{"formula": "Ba2PmUO6", "sg": "No. 225", "xc": "r2SCAN+U shifted to the HSE06 gap", "remark": "4f levels left out", "static index of refraction (electronic only)": 1.98, "ε_inf": 3.90, "n(589 nm)": 2.01, "Abbe's number": 36, "direct-transition absorption onset at α = 1 × 10⁴ cm⁻¹ [eV]": 5.45, "calculated blueshift of the absorption onset from the bandgap [eV]": 1.47}
{"formula": "ZnMnF6", "sg": "No. 148", "xc": "r2SCAN+U shifted to the HSE06 gap", "static index of refraction (electronic only)": 1.69, "ε_inf": 2.85, "n(589 nm)": 1.72, "static electronic birefringence": 0.015, "Δn at 589 nm": 0.017, "Abbe's number": 27}